compound & symmetry & method & result \\
\hline
bismuth gallium oxide BiGaO₃ & Pmc2₁, orthorhombic & r2SCAN & largest component of the Pockels tensor 13.6 pm/V; maximum electro-optic figure of merit n³r 162 pm/V; largest n³r divided by the dielectric constant along the field 5.17 pm/V \\
calcium manganese nitride Ca₂MnN₃ & P1̄, triclinic & r2SCAN & ω_max 870 cm-1; average phonon wavenumber 357 cm-1; TD derived from the average phonon frequency 684 K; largest gap in the vibrational density of states (VDOS) 89 cm-1; zero-point energy 66.3 meV atom⁻¹; heat capacity per unit mass at constant volume and 298 K 0.649 J/g·K \\